Computed values

Compound, Symmetry, Theory, Remark, Formation energy per atom [eV/atom]
SnNbMoSe6, "P3m1, no. 156", LDA, doubtful: it includes the strain energy of another functional's geometry, -0.47
MgCdZnO3, P3m1, MACE-MPA-0 (machine-learned potential), -, -1.79
GeSc2SeTe3, "Imm2, no. 44", PBE, -, -0.89
WMo3Se8, "Imm2, no. 44", rev-vdW-DF2, -, -0.61
AgMgAuSn, "F-43m, no. 216", PW91, -, -0.21
ZrTi2N3, "Immm, no. 71", PBEsol, -, -1.90
ScTi6Ta, "P-6m2, no. 187", r²SCAN+rVV10, doubtful: it includes the strain energy of another functional's geometry, 0.06
Al2Rh, P4/mmm, LDA, doubtful: it includes the strain energy of another functional's geometry, -0.69
TaTi2RuSi4, "Pmmm, no. 47", PET-OMat-S (machine-learned potential), -, -0.39
Pt3Si7, Im-3m, r2SCAN, doubtful: it includes the strain energy of another functional's geometry, -0.09
BAl2As2Sb, Cm, PBE, -, -0.05
Pt2RuNiSi4, "Pm, no. 6", PBE, -, -0.62
PbZrNBi, "P3m1, no. 156", PET-OMAD-S (machine-learned potential), -, -0.57
In8Se7S, "P3m1, no. 156", PET-MAD-S 1.6+D3(BJ) (machine-learned potential), -, -0.68
Na4LiH5, "I4/mmm, no. 139", PBE, -, -0.21
Pb2BiTaO6, "I4/m, no. 87", LAK, doubtful: it includes the strain energy of another functional's geometry, -2.02
Ba2TiTaO6, "P4/mmm, no. 123", PBE, -, -3.05
MnFe2Ni9, "Cmmm, no. 65", vdW-DF-cx, doubtful: it includes the strain energy of another functional's geometry, -0.08
La7Fe4Ni12, I-42m, PBE, -, -0.22
HfTi2C3, "P-3m1, no. 164", MACE-MPA-0 (machine-learned potential), -, -0.88
CoPt3Ge4, "Pm, no. 6", MACE-MPA-0 (machine-learned potential), -, -0.43
SbB2N3, C2/m, LAK, doubtful: it includes the strain energy of another functional's geometry, -0.44
Ba2AsTaO6, Fm-3m, MACE-MPA-0 (machine-learned potential), -, -2.61
SbMnO3, "P63/mmc, no. 194", r2SCAN, doubtful: it includes the strain energy of another functional's geometry, -1.53